Simulation summary

crystal, space group, method, me* [m₀]
Fe2RaS4, "I4/m, no. 87", r²SCAN, 3.40
C5H9N3O, "P21/c, no. 14", r²SCAN+rVV10, 7.40